First-principles data

crystal, functional, remark, result
Si adatom on Pd(100), DFT (PBEsol), -, "shortest interatomic distance to Pd at the equilibrium adsorption site (lowest in energy) 2.24 Å; height above the topmost atom of the clean surface at the most stable adsorption site 0.84 Å; Bader charge at the preferred adsorption site 1.28 e; adatom local spin magnetic moment, magnitude, by Hirshfeld analysis at the energetically most favourable site 0.00 Bohr magnetons"
"Al adatom (single) on Al(111), top layer Al_3Pd in composition", r2SCAN+rVV10, the added element's arrangement is assumed, "shortest interatomic distance to Pd at the equilibrium adsorption site (lowest in energy) 2.44 Å; height above the topmost atom of the clean surface at the most stable adsorption site 1.40 Å; adatom local spin magnetic moment, magnitude, by Hirshfeld analysis at the energetically most favourable site 0.00 Bohr magnetons"